DFT results

- RuCoB2 (Cmcm): DFT (r2SCAN) K0 319 GPa
- Al2MoAs2S2 (R3m): DFT (r2SCAN) K0 33 GPa
- Sn2BeMgP4 (I-4): DFT (r2SCAN) K0 70 GPa
- TiZr5Hf6Ba12O36 (C2/m): DFT (r2SCAN) K0 168 GPa
- Co7TaTiHf5CaSb7As (R3m): DFT (r2SCAN) K0 127 GPa
- AlNi3Hf3GeAs (C2221): DFT (r2SCAN) K0 150 GPa
- TaON (I41md): DFT (r2SCAN) K0 221 GPa
- C14 Co2Mg: DFT (r2SCAN) K0 124 GPa
- Lu2SbSe (R-3m): r2SCAN+rVV10 K0 79 GPa
- TaHfN2 (R-3m): DFT (r2SCAN) K0 316 GPa
- MgB7 (Imma): r2SCAN+rVV10 K0 192 GPa
- CuAlSi2As4 (I-4): DFT (r2SCAN) K0 82 GPa